Calculated properties

Re2P5 [P-1] | r2SCAN | ΔE_hull 0.0 meV per atom | cohesive energy of the solid 5.02 eV/atom | ρ_calc 7.98 g/cm3 | ΔEf with SOC -0.417 eV/atom
Zr2Pt2SnGe [Pm] | r2SCAN | ΔE_hull 14 meV per atom | cohesive energy of the solid 6.10 eV/atom | ρ_calc 10.26 g/cm3 | ΔEf with SOC -1.120 eV/atom